Calculated properties

HSE06 predicts that Cl on O's site in α-Al2O3 (R-3c) (charge +1) has a distance from Cl to Al (the 2 nearest Al) of 2.12 Å, a stretching force constant between Cl and Al (the 2 nearest Al) of 10.9 eV/Å², a distance from Cl to Al (the 3rd to 4th nearest Al) of 2.25 Å and a stretching force constant between Cl and Al (the 3rd to 4th nearest Al) of 5.7 eV/Å².